Computed values

(100) strontium orthovanadate surface (#5), 8.7 Å film
functional: r²SCAN
E_vac − E_VBM: 6.1 eV

Ni2SnSb (#57)
functional: LDA
computed energy gap: 0.0 eV

(001) ordered In0.5Ga0.5S surface (#15), 11.9 Å film
functional: HISS
E_vac − E_VBM: 5.5 eV

Rb2SeCl6 (Fm-3m), neutral Rb interstitial, 36-atom cell
functional: r²SCAN
maximum host-atom displacement: 1.989 Å

(001) Pd6Au5In surface (#71), 6.2 Å film
functional: r²SCAN
remark: doubtful
density of states N(E) averaged over approximately EF ± 0.2 eV: 0.355 states/eV per atom

(100) Ir5Rh4 surface (#139), 4.0 Å film
functional: PET-MAD-S 1.6 (machine-learned potential)
surface energy σ: 2.6 J m⁻²

NiRhAl4 (#123)
functional: HSE06
density of states N(E) averaged over approximately EF ± 0.4 eV: 0.355 states/eV per atom

yttrium monosilicide (#63)
functional: r²SCAN
formation enthalpy: -0.9 eV/atom

BiSbTe2O7 (#5)
functional: MVS
remark: doubtful
hole conductivity effective mass (directional harmonic mean): 1.612 mₑ

BiSbSSeTe (Pm)
functional: r²SCAN+D4
remark: doubtful: it includes the strain energy of another functional's geometry
Sb2SSeTe–Bi2SSeTe mixing energy (P21/m endmembers as reference): 0.881 meV/atom

Cs2Ag2TiS4 (#132), Nb_Ti, 1 in 4
functional: r²SCAN
net spin magnetization integrated over the cell: 1 μ_B
highest spin magnetic moment among all atomic sites: 0.574 μ_B

Ti3Pt (#223), Re_Ti, 1 in 24
functional: HISS
remark: doubtful: the cells may differ in a second way, such as a distortion that only some of them made, so their differences needn't come from the stated change
density of states N(E) averaged over approximately EF ± 0.4 eV: 0.563 states/eV per atom

(11-20) Sc4GaGeC2 surface (#187), 4.9 Å film
functional: r²SCAN+SOC
remark: doubtful
vacuum work function: 3.2 eV

Ni6ZnSn (#187), Fe_Ni (site 2 of 2), 1 in 18
functional: r²SCAN
remark: doubtful
net spin magnetization integrated over the cell: 7.095 μ_B

(110) RhNiCuGa surface (#216), 4.1 Å film
functional: PBEsol+DMFT
highest long-lived on-site d-electron moment in the paramagnetic (PM) phase: 0.264 μ_B
largest instantaneous d-shell moment m_inst: 1.146 μ_B
quasiparticle mass enhancement: 1.480

PtPdAgB (R3m)
functional: r²SCAN+SOC
remark: doubtful: it includes the strain energy of another functional's geometry
formation enthalpy: -0.1 eV/atom

La3HfBi5 (#193), Y_La, 1 in 12
functional: r²SCAN
cell parameter a: 9.839 Å
cell length c: 6.561 Å
average of the 9 shortest interatomic distances from the doping site: 3.415 Å
relative change in mean atomic volume: -0.659 %

Au2AgSn4 (#166)
functional: PET-MAD-S 1.6 (machine-learned potential)
formation enthalpy: -0.1 eV/atom

(001) BaAgVTe3 surface (#11), 9.5 Å film
functional: HISS
remark: doubtful: it includes the strain energy of another functional's geometry
surface energy σ: 0.4 J m⁻²

ScNiAlN (P4/nmm), (100) surface, 8.3 Å film
functional: r²SCAN
surface energy σ: 1.7 J m⁻²

Ti3MoNi2 (P4/mmm), neutral Ti vacancy (next to 8 Ni and 6 Ti), 24-atom cell
functional: PBEsol
density of states N(E) averaged over approximately EF ± 0.4 eV: 0.975 states/eV per atom

(001) BiInS3 surface (#62), 6.5 Å film
functional: HISS
conduction band minimum below the vacuum level: 3.8 eV

Ca3Cu3As2Sb (#189)
functional: PBEsol
computed energy gap: 0.0 eV

SrHOI (#186), neutral O_i, 32-atom cell, from the pure elements
functional: SevenNet-l3i5+D3(BJ) (machine-learned potential)
formation energy: -0.1 eV

C3NH5Br (#2), nanosheet, 1 layer
functional: r²SCAN+rVV10
E_vac − E_VBM: 7.1 eV

ZrSiC2 (#156), neutral V_Si, 36-atom cell
functional: DD-r²SCANH
computed widest band gap in the vicinity of the Fermi level: 1.008 eV
computed electronic gap between occupied and empty levels: 0.218 eV

SrInAlTe4 (#125)
functional: HSE06
crystallographic density Dx: 4.946 g/cc
average nearest-neighbor distance: 2.786 Å
cell parameter a: 8.404 Å
cell length c: 7.035 Å
mean nearest-neighbour (NN) distance of strontium for a coordination number of 8: 3.502 Å

Nb3S4 (#176)
functional: revTPSS
density of states N(E) averaged over approximately EF ± 0.4 eV: 0.442 states/eV per atom

graphite (carbon) (#194), Al_C (site 1 of 2), 1 in 48
functional: r²SCAN+rVV10
remark: doubtful: the moment doesn't fit the electron count, so bands are partly filled on this k-mesh
net spin magnetization integrated over the cell: 0.778 μ_B
highest spin magnetic moment among all atomic sites: 0.051 μ_B

AuSnSb2 (#122), Si_Sn, 1 in 8
functional: PBEsol
density of states N(E) averaged over approximately EF ± 0.4 eV: 0.434 states/eV per atom

CsLiMnTe2 (#119), neutral Li_i, 45-atom cell
functional: r²SCAN+rVV10
remark: not the ground state
net spin magnetization integrated over the cell: 44 μ_B
highest spin magnetic moment among all atomic sites: 4.521 μ_B

A15 Mo3Ge (#223), neutral C_i, 32-atom cell
functional: PBEsol
density of states N(E) averaged over approximately EF ± 0.4 eV: 0.526 states/eV per atom